Computed values

DFT (PBEsol) gives the (110) facet of Al2Ca4N (space group No. 141) (5.1 Å thick film) an E_surf of 0.96 J m-2.
PBEsol+SOC predicts that the (100) facet of B19 AuTi (space group No. 51) (4.6 Å thick film) (remark: doubtful: it includes the strain energy of another functional's geometry) has an E_surf of 1.72 J m-2.
mBEEF gives the (001) facet of MgNiSc (space group No. 63) (7.5 Å thick film) (remark: doubtful: it includes the strain energy of another functional's geometry) an E_surf of 1.33 J m-2.
PET-MAD-S 1.6 (machine-learned potential) gives the (110) facet of half-Heusler RhSbTi (4.3 Å thick film) an E_surf of 1.67 J m-2.
PET-MAD-S 1.6 (machine-learned potential) predicts that the (010) facet of BiInSe3 (space group No. 62) (6.1 Å thick film) has an E_surf of 0.44 J m-2.
DFT (PBEsol) predicts that the (100) surface of Na2UO4 (space group Pbam) (5.7 Å film) has an E_surf of 0.52 J m-2.
DFT (PBEsol) predicts that the (010) facet of CoNi3Pt2 (space group No. 8) (7.9 Å thick film) has an E_surf of 2.46 J m-2.
SOGGA gives the (111) facet of O4Pt3 (space group No. 223) (6.4 Å thick film) an E_surf of 1.68 J m-2.
DFT (PBEsol) gives the (100) facet of Ga4InSb5 (space group No. 44) (6.6 Å thick film) an E_surf of 0.56 J m-2.
HSE06 hybrid DFT predicts that the (010) facet of Al3As5GaIn (space group No. 8) (8.1 Å thick film) has an E_surf of 0.70 J m-2.
EAM (force field) gives the (10-10) facet of Al3CuTi2 (space group No. 194) (8.9 Å thick film) an E_surf of 1.08 J m-2.
r2SCAN meta-GGA predicts that the (10-10) facet of AgAu2RhSc4 (space group No. 166) (5.4 Å thick film) has an E_surf of 1.36 J m-2.
EAM (force field) gives the (11-20) facet of Al2CoTi (space group No. 166) (5.5 Å thick film) an E_surf of 1.32 J m-2.
HSE06 hybrid DFT gives the (10-10) facet of GaMg2 (space group No. 189) (6.7 Å thick film) (remark: doubtful: it includes the strain energy of another functional's geometry) an E_surf of 0.78 J m-2.
r2SCAN meta-GGA gives the (010) facet of NiPd2Te6 (space group No. 12) (8.0 Å thick film) an E_surf of 0.51 J m-2.
r2SCAN+SOC predicts that the (110) surface of V5Mo4Rh (space group P4/mmm) (8.6 Å film) (remark: doubtful: it includes the strain energy of another functional's geometry) has an E_surf of 2.76 J m-2.
r2SCAN meta-GGA gives the (010) facet of GaLa3Si (space group No. 11) (4.9 Å thick film) (remark: doubtful: it includes the strain energy of another functional's geometry) an E_surf of 0.85 J m-2.
HSE12s gives the (110) facet of MgSe3Y2 (space group No. 139) (11.2 Å thick film) (remark: doubtful: it includes the strain energy of another functional's geometry) an E_surf of 0.50 J m-2.
DFT (PBEsol) predicts that the (11-20) facet of AgLaPb (space group No. 186) (9.7 Å thick film) has an E_surf of 1.07 J m-2.
r2SCAN+SOC gives the (11-20) facet of BaCuSr2 (space group No. 166) (4.3 Å thick film) (remark: doubtful: it includes the strain energy of another functional's geometry) an E_surf of 0.47 J m-2.
HISS gives the (010) surface of Sc2FeSi2 (space group C2/m) (5.9 Å film) (remark: doubtful: it includes the strain energy of another functional's geometry) an E_surf of 1.29 J m-2.
HISS gives the (010) facet of Nb2O6Y (space group No. 12) (3.8 Å thick film) (remark: doubtful: it includes the strain energy of another functional's geometry) an E_surf of 0.83 J m-2.
r2SCAN meta-GGA gives the (11-20) facet of MgPd2Sr (space group No. 166) (6.8 Å thick film) an E_surf of 0.94 J m-2.
r2SCAN meta-GGA predicts that the (101) facet of Pd5Sc4Y (space group No. 123) (13.0 Å thick film) has an E_surf of 1.58 J m-2.